## orthorhombic Co2PtNi3 [Amm2]
GGA-PBEsol results
electronic DOS in a window of about ±0.4 eV centered on the Fermi energy: 1.209 states/eV per atom
near-EF spin polarization: -64.70 %
maximum spin magnetic moment on a single atom: 1.836 Bohr magnetons

## tetragonal SrNiSn2Ge [I4mm], neutral strontium monovacancy (V_Sr), periodic cell with 25 atoms
r2SCAN meta-GGA results
electronic DOS in a window of about ±0.4 eV centered on the Fermi energy: 0.382 states/eV per atom